Calculated properties

hybrid DFT (HSE06) run on MgPb2 [Pnma] finished: density of states within about 0.4 eV of the Fermi level = 0.417 states/eV per atom
DFT-PBEsol run on MnCu2Zn [P4/mmm] finished: density of states within about 0.4 eV of the Fermi level = 0.617 states/eV per atom, largest spin moment on one atom = 3.183 μB
DFT-PBEsol run on Ti4Mn2Ir4NiPtAl4 [I-42m] finished: density of states within about 0.4 eV of the Fermi level = 0.358 states/eV per atom
OFR2 run on MnFe11Ir4 [Pm-3m], +1.6% biaxial strain in the (001) plane finished: density of states within about 0.4 eV of the Fermi level = 0.816 states/eV per atom, spin polarisation near the Fermi level = 12.64 %, largest spin moment on one atom = 2.963 μB, energy relative to the unstrained cell = 5.437 meV/atom, mean in-plane stress, positive in tension = 4.581 GPa